First-principles data

PET-OMat-S (machine-learned potential) predicts that MoPt3 (Pmmn) (+0.8% biaxial strain in the (100) plane) has a lowest Γ-point phonon frequency excluding acoustic modes (imaginary reported as negative) of 67.40 1/cm.

r2SCAN meta-GGA predicts that Ga2AlNP2 (Imm2) (at 8 GPa) has a lowest Γ-point phonon frequency excluding acoustic modes (imaginary reported as negative) of 90.80 1/cm, a direction-averaged lattice contribution to the thermal conductivity at room temperature of 44.47 W/mK and a mean κ_lat of the monoisotopic crystal at room temperature of 45.82 W/mK.

r2SCAN meta-GGA gives chalcopyrite MgSnP2 (+3.6% uniaxial strain along [110], other dimensions held) a lowest Γ-point phonon frequency excluding acoustic modes (imaginary reported as negative) of 93.95 1/cm, an average ε∞ of 8.285 and an orientationally averaged refractive index in the long-wavelength limit of 2.878.

GGA-PBEsol gives Ga3AlB3N7 (R3m) (at 12 GPa) a lowest Γ-point phonon frequency excluding acoustic modes (imaginary reported as negative) of 80.08 1/cm, a direction-averaged lattice contribution to the thermal conductivity at room temperature of 26.60 W/mK, a lattice contribution to the thermal conductivity normal to the c axis at room temperature of 26.28 W/mK, a lattice thermal conductivity parallel to c (300 K) of 27.23 W/mK and a mean κ_lat of the monoisotopic crystal at room temperature of 27.27 W/mK.